Calculated properties

HSE06 predicts that AlLaSrO4 (space group I4mm) has a calculated smallest direct gap of 4.836 eV.
PBEsol predicts that GaAlN2 (space group C2) has a calculated smallest direct gap of 2.182 eV.